Simulation summary

formula, space group, system, theory, remark, workfunction [eV]
rhombohedral BaCa6(10-10), No. 148, 9.5 Å thin film, AM05, -, 1.3
tetragonal TaRh2Al(110), No. 123, 8.1 Å thin film, r2SCAN meta-GGA, -, 4.6
tetragonal MnFe3CoNi(110), No. 99, 3.5 Å thin film, r2SCAN meta-GGA, -, 4.5
tetragonal Sr4Mg3Ag(110), No. 123, 11.4 Å thin film, DFT (PBEsol), -, 2.8
orthorhombic NiV2O6(010), No. 38, 8.0 Å thin film, DFT (PBEsol), doubtful, 6.6
hexagonal VSn(10-10), No. 191, 12.5 Å thin film, r2SCAN meta-GGA, -, 4.2
SrCuZnGe2, P4/nmm, "(100) surface, 8.6 Å film", DFT-LDA, -, 3.8
tetragonal NbIr8(110), No. 139, 5.8 Å thin film, DFT (PBEsol), -, 5.2